Computed values

We ran HISS on a (11-20)-oriented RuNi3Cu2 surface (#156) (5.1 Å thick film) and found that its mean density of states in a window of roughly ±0.2 eV centred on EF is 0.237 states/eV per atom, its spin polarization near the Fermi level is -5.85 % and its largest local spin magnetic moment μ_spin is 2.083 Bohr magnetons.

When Ba2SrCaS4 (#65) is calculated with DFT (LDA) (remark: doubtful: it includes the strain energy of another functional's geometry), the E_f is -2.18 eV atom⁻¹.

When the point defect Zn_Mg in MgHfIr2 (#123) (substitution level 1/8) is calculated with SevenNet-0+D3(BJ) (machine-learned potential), the substitution energy E_sub is 0.36 eV.

We ran hybrid DFT (HSE06) on a (001)-oriented Ca2NbN3 surface (#15) (5.3 Å thick film) and found that its EA is 1.27 eV.